First-principles data

KMg2BO3F2 in R32, No. 155 / PBEsol / m_h* (harmonic average over directions): 3.501 mₑ
Ba4Bi2S in I4/mmm, No. 139 / PBEsol / m_h* (harmonic average over directions): 0.421 mₑ
YTaO4 in P-4m2, No. 115, at 10 GPa / WC / m_h* (harmonic average over directions): 1.323 mₑ
dimorphite (As4S3) in Pnma, No. 62, at 1.5 GPa / rev-vdW-DF2 / m_h* (harmonic average over directions): 0.488 mₑ
K2TeO4 in I4/mmm, No. 139 / r2SCAN / m_h* (harmonic average over directions): 2.209 mₑ / G_VRH: 43.61 GPa / E_VRH: 110.3 GPa / elastic modulus C11: 222.1 GPa / elastic modulus C12: 26.62 GPa
H3Se2 in P1, at 3 GPa / rev-vdW-DF2 / m_h* (harmonic average over directions): 0.781 mₑ
Al8C2S7O in Cm, No. 8, +1.5% biaxial strain in the (010) plane / PBEsol / m_h* (harmonic average over directions): 1.006 mₑ / strain energy: 2.421 meV per atom / average in-plane stress (tensile positive): 1.429 GPa
NaLiBeGeSe4 in I-4 / PBEsol / m_h* (harmonic average over directions): 0.646 mₑ
SiBi4Te7 in P-3m1 / r2SCAN+rVV10 (remark: doubtful) / m_h* (harmonic average over directions): 0.152 mₑ
C4H5IN2O in P-1, No. 2, -4.5% biaxial strain in the (010) plane / r2SCAN+D3(BJ)-ATM / m_h* (harmonic average over directions): 2.985 mₑ / strain energy: 4.695 meV per atom / average in-plane stress (tensile positive): -1.568 GPa
C2H3AgClN in P21/m, No. 11, at 3 GPa / rev-vdW-DF2 (remark: doubtful) / m_h* (harmonic average over directions): 1.696 mₑ
Bi2Si2O7 in Fd-3m, No. 227 / TM (remark: doubtful) / m_h* (harmonic average over directions): 2.514 mₑ
CdCN2 in R-3m, -2.4% biaxial strain in the (0001) plane, other dimensions held / HSE06 (remark: doubtful) / m_h* (harmonic average over directions): 0.784 mₑ
GaAlSTeSe in P1, No. 1 / r2SCAN / m_h* (harmonic average over directions): 0.618 mₑ / optical transition energy (median): 5.505 eV
SnGeSe2 in Pm, No. 6, -1.5% uniaxial strain along [010] / rev-vdW-DF2 / m_h* (harmonic average over directions): 0.272 mₑ / strain energy: 0.932 meV per atom / uniaxial stress σ (positive in tension): -0.725 GPa
C2Cl4N3P in Cmcm, No. 63, at 0.5 GPa / TASK (remark: doubtful) / m_h* (harmonic average over directions): 2.148 mₑ
C12H12S4 in P21/c, No. 14, at 4 GPa / SCAN / m_h* (harmonic average over directions): 0.631 mₑ
BaCuSeF in P4/nmm / WC / m_h* (harmonic average over directions): 0.649 mₑ
PbCd3S4 in Cc, No. 9 / r2SCAN / m_h* (harmonic average over directions): 0.960 mₑ / relative energy E_rel (reference: Pm ordering): -9.785 meV per atom
C2I4O2Pt2 in C2/c, No. 15, +1.6% biaxial strain in the (010) plane / r2SCAN+D3(BJ) (remark: doubtful) / m_h* (harmonic average over directions): 1.886 mₑ
Sr2Ge3S8 in C2/m / LDA / m_h* (harmonic average over directions): 0.965 mₑ
C18H10Cl2O2S2 in P-1, at 4.5 GPa / r2SCAN+D4 (remark: doubtful: the cell isn't fully relaxed) / m_h* (harmonic average over directions): 2.630 mₑ
Y2InGaAl3N7 in Cm, No. 8 / PBEsol (remark: doubtful) / m_h* (harmonic average over directions): 2.062 mₑ
Ga5Al3TeSe7 in P3m1, No. 156, -0.75% biaxial strain in the (0001) plane / SCAN / m_h* (harmonic average over directions): 0.262 mₑ